Computed values

## IrGaS (Pmn2₁)
PBEsol results
B0: 152 GPa

## Ge₅SSe₂Te₂ (Cm)
HSE06 results
atomic volume: 24.7 A^3/atom

## YPtZnAl₂ (I4mm)
PET-MAD-S 1.6 (machine-learned potential) results
ΔEf: -0.85 eV atom⁻¹

## pyrite-type SnO2 (Pa-3), +1.5% shear strain between [110] and [001]
r2SCAN results
computed minimum direct band gap: 1.641 eV
lab value: unstrained SnO2 (rutile, P42/mnm): band gap = 3.7 eV